Computed values

[r2SCAN+rVV10] (01-12) facet of InF3, ligand transfer F* + SOCl2 → Cl* + SOFCl, which hands Cl to a top In atom (originally bonded to 6 F), lateral cell area of 1.17 nm²: zero-point correction to the activation barrier (from the adsorbed state) = -0.03 eV, zero-point correction to the transition-state energy (relative to the separated reactants) = 0.00 eV, zero-point correction to the adsorption energy before reaction = 0.03 eV, zero-point correction to the reaction energy (from the separated reactants to the separated products) = 0.01 eV
[RPBE on r2SCAN geometries] Rh (Fm-3m), Bi migration by the vacancy mechanism, on Rh's site, paired with a vacancy of Rh (remark: not checked against measurements): migration barrier (in all three dimensions) = 1.82 eV, top of the highest hop in which the guest moves (above the lowest guest-vacancy pair) = 0.65 eV, solute-vacancy binding energy (positive if they attract) = 0.63 eV
[DFT-r2SCAN] antipolar orthorhombic (Pbca) HfO2 with Ca on 6.25% of the cation sites and compensating vacancies on 3.12% of the O sites, clamped to the polar phase's (111) plane at -2% biaxial strain, in its own lowest orientation, one quasi-random Hf30Ca2O62 cell (remark: not checked against measurements): calculated band gap (counting any defect levels) = 4.49 eV
[DFT-r2SCAN] interfacial N dangling bond backed by three Ga, with F added, in SiO2 on the polar faces of Al0.25Ga0.75N, 1.1 Å inside Al0.25Ga0.75N from interface 2, SiO2/Al0.25Ga0.75N on the (000-1) N face (remark: one site in one model; a lower structure may be missing; the passivant doesn't stay bonded at the defect; the defect moves or rebonds away from this site; the same calculation in HSE06 missed its lab check): transition level above valence band of Al0.25Ga0.75N (0/-1) = 1.68 eV, transition level above valence band of Al0.25Ga0.75N (-1/-2) = 2.04 eV
[HISS] nitrogen on the oxygen site with added hydrogen near the interface of a-Al2O3 on a-InGa3Zn2O8, a-InGa3Zn2O8 side of interface 1, d = 0.2 Å (remark: one site in one model; a metastable level in HSE06; the passivant doesn't stay bonded at the defect; a nearby site is lower; a lower state of another sort isn't counted; includes a wider rearrangement of the stack; an unsure charge correction; its depth differs with its charge; the same calculation in HSE06 missed its lab check): transition level above valence band of amorphous InGa3Zn2O8 (+4/+3) = 2.56 eV
[r2SCAN on HSE06 geometries] HfZrO4 (Pc), N on O's site next to N on O's site, polar orthorhombic phase, Hf and Zr in alternate (001) planes, charge +3, spin 1/2, on the O site with 2 Hf and 1 Zr at a mean 2.11 Å and the O site with 2 Hf and 2 Zr at a mean 2.19 Å, about C1 symmetry, nucleus: O with 1 Hf at 2.01 Å and 2 Zr at 2.05 to 2.13 Å, 2.89 Å from the atom with the most spin (remark: in a test radical the isotropic part was over 25% off the all-electron value): isotropic ¹⁷O hyperfine coupling a = -7.40 MHz, axial ¹⁷O hyperfine coupling b (A∥ = a + 2b) = -2.70 MHz
[DFT-r2SCAN] AlN:Si (P63mc, [Si] = 3.0×10²¹ cm⁻³, 6.25% of Al sites), periodic doping, neutral charge state, lattice vectors held at pristine r2SCAN values, 3m symmetry at the dopant, SOC off (remark: not checked against measurements; another form is close in energy, and other methods may prefer it; its carriers are neither clearly free nor bound; the conduction band edge is ill-defined): shift on doping of the lowest level into which the conduction band edge splits = -0.630 eV, spectral weight of the lowest level into which the conduction band edge splits = 44 %, shift on doping of the second-lowest level into which the conduction band edge splits = 0.178 eV, spectral weight of the second-lowest level into which the conduction band edge splits = 51 %
[r2SCAN+rVV10//rev-vdW-DF2] reaction HfCp2(NH)Cl* + H* → HfCp2(NH)* + HCl* on Hf/N-terminated HfN(100) (remark: the same calculation in rev-vdW-DF2 missed its lab check; the barrier may be far too high, as the path may not begin at the reactant's lowest pose; the path's real top is probably higher; probably too high; only an estimate, as no saddle converged; a reactant or product has no intact minimum): activation barrier from the separately adsorbed reactants = 3.92 eV
[r2SCAN with half a core hole] amorphous Ga-Zn oxide (Ga:Zn = 1:2), O atom (neighbours Zn at 1.94 Å (which has 4 O), Zn at 1.99 Å (4 O), Zn at 2.00 Å (4 O), Zn at 2.00 Å (4 O)), defect-free, quenched sample 2, 1 eV broadening, energy scale calibrated to ZnO's measured peak (remark: such values missed their lab check; a learned potential made the glass): onset of the O K-edge absorption (where the cross-section reaches 0.25 Mb) = 532.31 eV, centroid of the O K-edge absorption (over 528 to 548 eV) = 538.72 eV, peak energy of the O K-edge absorption (1st of 2 peaks) = 536.1 eV, peak energy of the O K-edge absorption (2nd of 2 peaks) = 544.3 eV
[optB86b-vdW on r2SCAN geometries] ScAl (Pm-3m), vacancy-mediated Be diffusion, occupying the Sc lattice site, associated with a missing Sc atom (remark: not checked against measurements; the whole cell distorts, so it may depend on the cell's size; an upper bound; activation energies built on it missed their lab check): migration barrier (in all three dimensions) = 1.55 eV, top of the highest hop in which the guest moves (above the lowest guest-vacancy pair) = 1.27 eV
[HSE06 ΔSCF on r2SCAN+rVV10 geometries] hydroxylated monoclinic ZrO2(-111), with 4.5 bridging OH per nm², Cl atom (bonded to B, and to Zr of the surface; one of 2 alike) of intact adsorbed BCl3, coverage 0.75 per nm² (remark: not checked against measurements; a bond of the surface opens): core-level Cl 2p3/2 binding-energy shift (relative to Cl bonded to B in gaseous BCl3) = -2.39 eV
[HSE06 at r2SCAN's lattice] zinc blende indium monophosphide, Sn-H pair (Sn_In–H_i), charge 0, C3v symmetry, local vibrational mode: the 3rd highest of 4, mostly of atoms other than the defect's H, 2-fold degenerate (remark: may lie within the host's longitudinal optical band): harmonic wavenumber (64-site cell, one k-point) = 353 cm-1